CuIn₂Pd₂ (space group P3̄m1, trigonal)
functional: MACE-MPA-0 (machine-learned potential)
E_f: -0.33 eV/atom

CaCoP₂Rh (space group I4̄m2, tetragonal), +0.75% isotropic strain within the (100) plane
functional: r2SCAN
net magnetic moment μ: 0.21 μ_B/atom